| Formula | System | Functional | Remark | log10(rate/s⁻¹) per free site from the gas at 1 Torr, 400 °C | log10(rate/s⁻¹) per free site from the gas at 1 Torr, 600 °C | log10(rate/s⁻¹) per free site from the gas at 1 Torr, 800 °C | log10(rate/s⁻¹) per free site from the gas at 1 Torr, 1000 °C | lg(k/s⁻¹), adsorbed state → TS, at 400 °C | lg(k/s⁻¹), adsorbed state → TS, at 600 °C |
|---|---|---|---|---|---|---|---|---|---|
| otherwise H-covered Si(110) | reaction H2O(g) → OH* + H* (dissociative adsorption) at two bonded surface atoms (bare Si and bare Si), 1.25 nm² cell | transition-state theory on HSE06-D3(BJ)//r²SCAN+rVV10 with a ωB97M-V cluster correction | r2SCAN+rVV10 missed its lab check on barriers | 4.0 | 3.6 | 3.4 | 3.3 | 8.3 | 9.3 |